Q: What does GGA-PBE give for neutral antisite C on the In sublattice in niobium indium carbide MAX phase (supercell size: 32 atoms)?
A: The DOS near EF (about ±0.4 eV) is 0.466 states/eV per atom.

Task: estimate the r²SCAN result for CuLaSbO (P4/nmm, #129).
Answer: DOS near EF (about ±0.4 eV) 0.317 states/eV per atom

Task: estimate the GGA-PBE result for a Ga dopant on a Si site in MnP-type palladium monosilicide (Pnma, #62) (12.5% Ga-doped).
Answer: DOS near EF (about ±0.4 eV) 0.268 states/eV per atom

Task: estimate the r²SCAN result for a Hg dopant on an Au site in intermetallic Li2AuCd (Fm-3m, #225) (25% Hg-doped) (remark: doubtful).
Answer: DOS near EF (about ±0.4 eV) 0.319 states/eV per atom